ordered Zr0.75Ti0.25S2 in R-3m by r2SCAN with spin–orbit coupling (remark: The undoped crystal's own electrons and holes change the coefficient by 10 μV/K or more up to 10¹⁸ per cm³ at 600 K and up to 10¹⁹ at 900 K, and the second set's often at heavier doping and lower temperature too. Those values hang on the gap, and on giving electrons and holes the same relaxation time. r2SCAN usually makes a gap too narrow. HSE06 gives these bands a gap of 1.28 eV) → 600 K intrinsic carrier concentration 8.8e+16 cm^-3, 900 K intrinsic carrier concentration 2.2e+18 cm^-3
HgCdO2 in R-3m by r2SCAN → high-frequency edge of the phonon DOS 724 cm⁻¹, highest long-wavelength LO phonon frequency ω_LO 706 cm⁻¹
AlCr5Se8 in F-43m by r2SCAN and HSE06 → static relative permittivity 14.1
Ba2CrS3 in Pnma by r2SCAN+rVV10 → √⟨u²⟩ per Cartesian component for Ba at 0 K 0.040 Å, √⟨u²⟩ per Cartesian component for Cr at 0 K 0.048 Å, √⟨u²⟩ per Cartesian component for S at 0 K 0.056 Å
ordered Cs0.5Na0.5GaH4 in R-3 by r2SCAN → √⟨u²⟩ per Cartesian component for Cs at 298 K 0.191 Å, √⟨u²⟩ per Cartesian component for Na at 298 K 0.203 Å, √⟨u²⟩ per Cartesian component for Ga at 298 K 0.185 Å, √⟨u²⟩ per Cartesian component for H at 298 K 0.269 Å
antimony telluride iodide in C2/m by r2SCAN with spin–orbit coupling (remark: The undoped crystal's own electrons and holes change the coefficient by 10 μV/K or more up to 10¹⁹ per cm³ at 900 K, and the second set's often at heavier doping and lower temperature too. Those values hang on the gap, and on giving electrons and holes the same relaxation time. r2SCAN usually makes a gap too narrow. HSE06 gives these bands a gap of 1.04 eV) → thermoelectric power of the undoped crystal at 600 K with density-of-states scattering -676 μV/K, thermoelectric power of the undoped crystal at 900 K with density-of-states scattering -456 μV/K
Ba2CaCuGa2F14 in C2/c by r2SCAN → average frequency weighted by the Ba partial VDOS 94 cm⁻¹, average frequency weighted by the Ca partial VDOS 228 cm⁻¹, average frequency weighted by the Cu partial VDOS 212 cm⁻¹, average frequency weighted by the Ga partial VDOS 261 cm⁻¹, average frequency weighted by the F partial VDOS 292 cm⁻¹
BaSrZrO4 in I4mm by r2SCAN (remark: without LO-TO splitting) → top zone-centre optical mode 570 cm⁻¹
zirconium tungstate in C2/m by r2SCAN+rVV10 → vibrational Helmholtz free energy at 50 K 72 meV per atom, vibrational Helmholtz free energy at 100 K 70 meV per atom, vibrational Helmholtz free energy at 200 K 59 meV per atom, vibrational Helmholtz free energy at 298 K 40 meV per atom, vibrational Helmholtz free energy at 600 K -50 meV per atom, vibrational Helmholtz free energy at 1000 K -225 meV per atom
BaSrAs2 in P-62m, electrons by r2SCAN with spin–orbit coupling (remark: The undoped crystal's own electrons and holes change the coefficient by 10 μV/K or more up to 10¹⁸ per cm³ at 600 K and up to 10¹⁹ at 900 K, and the second set's often at heavier doping and lower temperature too. Those values hang on the gap, and on giving electrons and holes the same relaxation time. r2SCAN usually makes a gap too narrow. HSE06 gives these bands a gap of 0.82 eV) → thermoelectric power at 600 K and a carrier density of 1e+18 cm⁻³ -534 μV/K, thermoelectric power at 600 K and a carrier density of 1e+19 cm⁻³ -406 μV/K, thermoelectric power at 600 K and a carrier density of 1e+20 cm⁻³ -232 μV/K, thermoelectric power at 600 K and a carrier density of 1e+21 cm⁻³ -78 μV/K
lanthanum oxyselenide in P-3m1, calculated at 300 K by r2SCAN → median mean free path of heat carriers 42 nm, median v_g of heat-carrying phonons 2.5 km s⁻¹, median relaxation time of heat-carrying phonons 17 ps
La2Pd2O5 in P42/m, electrons by HSE06 with spin–orbit coupling → thermoelectric power at 900 K and a carrier density of 1e+18 cm⁻³ -737 μV/K, thermoelectric power at 900 K and a carrier density of 1e+19 cm⁻³ -539 μV/K, thermoelectric power at 900 K and a carrier density of 1e+20 cm⁻³ -343 μV/K, thermoelectric power at 900 K and a carrier density of 1e+21 cm⁻³ -158 μV/K
MgNi3F8 in R-3m by r2SCAN+U+rVV10 → isochoric specific heat capacity (298 K) 0.699 J/g·K
YWN3 in R3c, holes by r2SCAN with spin–orbit coupling → thermoelectric power at 600 K and a carrier density of 1e+18 cm⁻³ 782 μV/K, thermoelectric power at 600 K and a carrier density of 1e+19 cm⁻³ 584 μV/K, thermoelectric power at 600 K and a carrier density of 1e+20 cm⁻³ 387 μV/K, thermoelectric power at 600 K and a carrier density of 1e+21 cm⁻³ 201 μV/K
Sc2In4O9 in P-3c1 by r2SCAN → distance to the convex hull 41 meV per atom, cohesive energy of the solid 5.36 eV/atom, mass density 6.18 g/cm^3
YHSe in P-6m2, negative charge carriers (e⁻) by r2SCAN with spin–orbit coupling → thermoelectric power at 600 K and a carrier density of 1e+18 cm⁻³ -441 μV/K, thermoelectric power at 600 K and a carrier density of 1e+19 cm⁻³ -250 μV/K, thermoelectric power at 600 K and a carrier density of 1e+20 cm⁻³ -121 μV/K, thermoelectric power at 600 K and a carrier density of 1e+21 cm⁻³ -92 μV/K
Mg2InCr3S8 in R-3m by r2SCAN → mean on-site interatomic force constant (IFC) for Mg 107 N/m, mean on-site interatomic force constant (IFC) for In 145 N/m, mean on-site interatomic force constant (IFC) for Cr 183 N/m, mean on-site interatomic force constant (IFC) for S 140 N/m
Ba2MgSe3 in Pnma, calculated at 300 K by r2SCAN+rVV10 → phonon frequency at 50% of cumulative κ_lat (grain size 100 nm) 48 cm⁻¹, phonon frequency at 90% of cumulative κ_lat (grain size 100 nm) 104 cm⁻¹
rock-salt zinc monoxide by r2SCAN with spin–orbit coupling → thermoelectric power of the undoped crystal at 900 K with density-of-states scattering -791 μV/K
BaLaCuO2(BO3) in P4bm by r2SCAN and HSE06 (remark: signs depend on the cell's orientation) → piezoelectric constant d15 4.8 pC/N, piezoelectric constant d31 -1.2 pC/N, piezoelectric constant d33 8.9 pC/N
YCuS2 in Pnma by r2SCAN → Y a-axis RMS displacement at 298 K 0.090 Å, rms displacement of Y along the b axis at 298 K 0.087 Å, √⟨u_c²⟩ of Y at 298 K 0.096 Å, Cu a-axis RMS displacement at 298 K 0.134 Å, rms displacement of Cu along the b axis at 298 K 0.145 Å, √⟨u_c²⟩ of Cu at 298 K 0.119 Å
strontium gallium sulfide in Fddd, calculated at 600 K by r2SCAN → lattice thermal conductivity 1.6 W/(m K), κ_lat without phonon-isotope scattering 1.6 W/(m K), lattice thermal conductivity at a grain size of 100 nm 1.2 W/(m K), thermal diffusivity of the lattice 0.96 mm²/s, volumetric specific heat at constant volume 1.70 MJ/(m³ K), C_v-weighted anharmonic phonon linewidth as % of frequency 4.2
ZnPtTeO6 in P-31c, holes by r2SCAN with spin–orbit coupling → thermoelectric power at 600 K and a carrier density of 1e+18 cm⁻³ 829 μV/K, thermoelectric power at 600 K and a carrier density of 1e+19 cm⁻³ 631 μV/K, thermoelectric power at 600 K and a carrier density of 1e+20 cm⁻³ 432 μV/K, thermoelectric power at 600 K and a carrier density of 1e+21 cm⁻³ 232 μV/K
CsEuAsS3 in P21/c by r2SCAN+rVV10 and HSE06 → strongest IR peak position 348 cm⁻¹, maximum IR mode intensity 205 km/mol, total infrared absorption intensity 1160 km/mol, highest polar LO phonon frequency 383 cm⁻¹